| crystal | space group | functional | result |
|---|---|---|---|
| orthorhombic ZnSiN2 | - | DFT-r2SCAN | electron density-of-states effective mass 0.34 mₑ; conduction band effective density of states Nc at 300 K 5.1e+18 cm^-3; energy separation to the next conduction band 2.01 eV; mh 1.4 mₑ; mh* (DOS) 4.1 mₑ; 300 K effective density of valence-band states NV 2.1e+20 cm^-3 |
| Cd3 In2 Te6 | C2 | r2SCAN+rVV10 | Vzz(In) 3.86 ×10²¹ V/m²; ηQ(In) 0.97; In quadrupolar coupling constant CQ (absolute value) 72.1 MHz; highest In NQR frequency 11.1 MHz |
| Be2 Ru1 | P63/mmc | DFT-r2SCAN | real permittivity ε′ at 633 nm -7.5; ε2 at 633 nm 32 |
| Cr1 Fe1 Ti1 | Amm2 | DFT-r2SCAN | heat of formation 0.00 eV per atom |